Simulation summary

* monoclinic HfO₂, Hf-site Y (Y_Hf), N↑ − N↓ equivalent to 2 μB at q = +1 and 1 μB at q = 0: HISS (remark: the same atoms are lower as another defect; the host itself traps this carrier about as well; this method missed its lab check) E(1+/0) - E_VBM 0.77 eV, E_CBM - E(1+/0) 5.81 eV
* alpha-SnO (P4/nmm), Sn-site B (B_Sn): HSE06 + a hydrogenic model with r2SCAN's band mass (remark: an unsure finite-size correction; this method missed its lab check) E(1+/0) - E_VBM 0.33 eV, E_CBM - E(1+/0) 0.01 eV
* alpha-AlF₃ (R3̄c), Al-site La (La_Al): HSE06 (remark: less sure for a partly filled d or f shell; a charge may not be stable; the carriers may be the host's own; the host's gap may be too narrow) E(2+/1+) - E_VBM 0.46 eV, E_CBM - E(2+/1+) 10.07 eV
* alpha-quartz SiO₂, O-site As (As_O), N↑ − N↓ equivalent to 1 μB at q = 0 and 0 μB at q = -1: DD-r2SCAN (remark: a lower state was found) E(0/1−) - E_VBM 6.95 eV, E_CBM - E(0/1−) 3.63 eV